Simulation summary

near-interface oxygen vacancy in a-Al₂O₃/a-InGaZn₄O₇, a-InGaZn₄O₇ side, 6.4 Å from interface 1, local coordination 1 Ga + 1 In + 2 Zn by TASK (remark: one site in one model; a metastable level in HSE06; the glass itself may hold the carrier; not converged with the cell's size; a lower structure may be missing; the same calculation in HSE06 missed its lab check) => +2/+1 trap level above the valence band edge of amorphous InGaZn₄O₇ 1.45 eV
near-interface oxygen vacancy in a-HfO₂/a-InGaZn₄O₇, d_int = 6.7 Å (in a-InGaZn₄O₇, from interface #1) by r²SCAN (remark: one site in one model; one charge is only metastable; the glass itself may hold the carrier; a lower structure may be missing; the same calculation in HSE06 missed its lab check) => +2/0 trap level above the valence band edge of amorphous InGaZn₄O₇ 2.00 eV